Zn$_{2}$GeSiAs$_{4}$ (No. 82) / AMSET without the carriers' screening of phonons (r2SCAN's bands fitted to HSE06's, with spin-orbit coupling) / μ$_{p}$ from AMSET at 600 K and 10¹⁹ holes/cm³ 88 cm² V⁻¹ s⁻¹